Computed values

Within r2SCAN+rVV10 shifted to the HSE06 gap, triclinic Sr2B2S5 (space group #1) is found to have a refractive index at 589 nm in a direction 41° from the a axis of 1.92, a refractive index at 589 nm for light polarized at 46° to b of 2.19 and a 589 nm refractive index for polarization 26° off the c-axis of 2.23.
Within r2SCAN+rVV10 shifted to the HSE06 gap, CdSb2Se4 (space group C2/m) is found to have a refractive index at 589 nm in a direction 20° from the a axis of 3.78, a 589 nm refractive index for polarization 30° off the c-axis of 4.13 and a RI at 589 nm (along b) of 5.05.
Within r2SCAN+rVV10 shifted to the HSE06 gap, RbCuZnSe2 (space group Cmme) is found to have a n (E ∥ a, λ = 589 nm) of 2.43, a RI at 589 nm (along b) of 2.31 and a nc(589 nm) of 2.42.
Within r2SCAN+rVV10 shifted to the HSE06 gap, triclinic C10H12N4O5 (space group #2) is found to have a refractive index at 589 nm in a direction 37° from the a axis of 1.65, a principal refractive index at 589 nm (axis nearly normal to the ab plane) of 1.75 and a refractive index at 589 nm for light polarized at 38° to b of 1.79.